DFT results

When a polar o-phase (Pca21) Hf₀.₅Zr₀.₅O₂ (001) film with 6 layers of metal ions and vacuum on both sides (polar axis c, Hf and Zr in alternate planes, 1×2 cell, with 2 × (OH⁻ added on the positive face and H⁺ added on the negative face), doped with 1 Ce for Hf per 53 Å² cell, dopants in the outermost cation layer at the polarization's positive face) is calculated with r2SCAN+rVV10 (remark: not checked against measurements), the doping energy per Ce atom, fluorite CeO₂ source and m-HfO₂ sink is -0.291 eV per Ce.